crystal & case & method & remark & result \\
\hline
transition state of the gas-phase ligand exchange Ru(C2H5)Cp(CO)2 + Si2H6 → RuHCp(CO)2 + CH3CH2SiH2SiH3 & singlet-state reaction & ωB97X-D3(BJ) & - & d(Si–C) of the forming bond 2.18 Å; Mayer bond order of the incipient Si···C bond 0.57 \\
HF-dosed SiO2 (0001) surface (α-quartz, initially 9.7 geminal Si-OH per nm²) after adsorption of 4.2 HF per nm² & reaction HF(g) → HF(surface, split or whole), in-plane supercell area: 1.44 nm2 & (RPA+rSE)@PBEsol//r2SCAN+rVV10 & not checked against measurements; a rebuilt layer, which a real surface needn't reach & ΔEr averaged over coverage from 0 to this value -0.74 eV \\
bare monoclinic HfO2(-111) substrate & ordered monolayer of the sulfonic acid C8H18O3S (R-SO3H → RSO3* + H*, R = octyl, H* on a surface anion), surface density 4.58 molecules per nm², 2 in each cell & rev-vdW-DF2 & - & tail gauche bond count 0 per cell; mean number of adsorbate–substrate bonds 1.5 per molecule; avg. bond length, adsorbate O to substrate Hf 2.18 Å \\
amorphous mixed oxide of indium, gallium and zinc in the atomic proportions 2:3:1 & In atom (bonded to 7 O; to 6 O without the defect; 3.94 Å from the defect) at interstitial H (charge -1; as H on metal; nearest metals Ga at 1.6 Å, In at 2.2 Å, Ga at 3.0 Å, Zn at 3.0 Å and Ga at 3.3 Å) & LAK on r2SCAN geometries & such values missed their lab check, which had only other elements; a learned potential made the glass; usually not the lowest form at this charge; includes a lasting rearrangement of the glass & C_Q (e²qQ/h) of ¹¹⁵In -297 MHz \\
free-standing (001) slab of polar orthorhombic (Pca21) Hf0.5Zr0.5O2 with 6 cation layers & polar axis c, Hf and Zr in alternate planes, at +3% biaxial strain, with 1 × (OH⁻ added on the positive face and H⁺ added on the negative face) per 28 Å² cell & one-shot HSE06 on r2SCAN+rVV10 orbitals and geometries & not checked against measurements; sensitive to the arrangement of H; the k-mesh can miss a band edge & IE (positive polar face) 7.63 eV; ionisation potential at the negatively polarised face 6.92 eV; electron affinity of the positive polar surface 2.51 eV; electron affinity (EA) on the face with negative polarisation charge 1.80 eV; calculated E_gap (counting any surface states) 5.12 eV \\
O-deficient, Sr-doped monoclinic Hf0.5Zr0.5O2 (P21/c), 3.12% of cation sites holding Sr and 1.56% of O sites empty for charge neutrality & 0 GPa, Zr16Hf15SrO63 quasirandom supercell, single configuration & r2SCAN+rVV10 & - & mean Z* of Sr 2.67 e; mean Z* of Hf 5.16 e; mean Z* of Zr 5.23 e; mean Z* of O -2.60 e \\
clean TiN(100) surface & reaction MoOF4 → MoOF3* + F* at a full inhibitor layer of acetic acid (bound by AcOH → C2H3O2* + ½ H2; 5.6 per nm²), less one molecule per cell,, 1.78 nm² periodic slab model & rev-vdW-DF2//r2SCAN+rVV10 & not checked against measurements & energy of the transition state with respect to the separated reactants -2.10 eV; activation barrier from the adsorbed state 0.68 eV; ΔETS, inhibited minus uninhibited surface, each at its best site 1.15 eV; reaction energy from the separated reactants to the adsorbed products -2.16 eV \\
gas-phase bond cleavage in PbI4⁺ yielding neutral I and a rearranged isomer of PbI3⁺ & - & ωB97M-V//ωB97X-D3(BJ) & not checked against measurements & dissociation energy at 0 K 0.19 eV \\
Ca and Hf co-doped wurtzite AlN (8.33% and 8.33% of cation sites, respectively) & (0001) film, +1% biaxial strain, one Al40Ca4Hf4N48 SQS & DFT-LDA & not checked against measurements & static relative permittivity εr normal to c at constant strain 9.22; static dielectric tensor component ε33 at fixed strain 11.84 \\
amorphous Al2O3 with 7.2×10¹⁴ OH/cm² & reaction Mo(CO)6 → Mo(CO)5* + CO at a full inhibitor layer of pivalic acid (bound by tBuCOOH + OH* → C5H9O2* + H2O; 3.6 per nm²), less one molecule per cell,, 1.11 nm² periodic slab model & rev-vdW-DF2//r2SCAN+rVV10 & not checked against measurements; one patch of a glass that a learned potential made; the slab has a lower form & energy of the transition state with respect to the separated reactants 1.67 eV; activation barrier from the adsorbed state 2.12 eV; reaction energy from the separated reactants to the adsorbed products 1.61 eV; reaction energy between isolated reactants and isolated products 1.39 eV \\
wurtzite GaN with Gd on 16.7% of the cation sites & stress-free, one quasi-random Ga40Gd8N48 cell & r2SCAN+rVV10 & not checked against measurements & static relative permittivity εr normal to c at constant strain 10.85; static dielectric tensor component ε33 at fixed strain 12.64 \\
amorphous mixed oxide of indium, gallium and zinc in the atomic proportions 1:2:1 & O atom (bonded to 3 In; to 4 In without the defect; 3.28 Å from the defect) at an O vacancy holding one H (charge -1; as H on metal; the missing O was bonded to 3 In and 1 Ga; nearest metals Ga at 2.3 Å, In at 2.3 Å, In at 2.4 Å, In at 2.5 Å and Zn at 3.1 Å) & DFT (r2SCAN) & such values missed their lab check; a learned potential made the glass; it may ionize in a larger cell; metals trap two of the electrons, and in HSE06 such forms are almost never as stable as charge +1; includes a lasting rearrangement of the glass & C_Q(¹⁷O) 2.46 MHz; quadrupolar asymmetry parameter ηQ 0.69 \\
clean Si(001)-2×1, strained by +3.0% in its plane & reaction AsH3(g) → AsH2* + H* (dissociative adsorption) at the two atoms of one dimer (bare Si and bare Si), 2.51 nm² cell & rev-vdW-DF2//r2SCAN+rVV10 & not checked against measurements & adsorption energy before reaction (negative if bound) -0.85 eV; E_rxn (product vs. separated reactants) -2.35 eV \\
amorphous mixed oxide of indium, gallium and zinc in the atomic proportions 2:1:1 & O atom (bonded to 1 In and 2 Ga; 2.69 Å from the defect) at an O vacancy holding two H (charge +2; as one H on metal and a hydroxyl; the missing O was bonded to 3 In; nearest metals In at 1.9 Å, In at 2.1 Å, In at 2.3 Å, In at 3.1 Å and Ga at 3.3 Å) & HSE06 on r2SCAN geometries & such values missed their lab check; a learned potential made the glass & C_Q(¹⁷O) 3.71 MHz \\
amorphous phase of MgSiO3 & reaction Mg-O + HF → Mg-F + H-O of one molecule with one Mg-O bond, at one typical 2.35 Å bond of the attacked MgO6 unit, leaving-group O attached to 1 Si and 3 Mg, its other bonds at 79°, 113° and 126° to this one & PBE0-D3(BJ) on r2SCAN+rVV10 geometries & a learned potential made the glass; the molecule falls apart with no barrier & calculated cell bandgap at the Γ point after the reaction 6.35 eV \\
gaseous GaH(NH2)⁺ & singlet, cation of: amidohydridogallium & ωB97X-D3(BJ) & - & centre-to-ligand Ga–H distance 1.507 Å; internuclear separation R(Ga–N) 1.740 Å; H–Ga–N angle 180 ° \\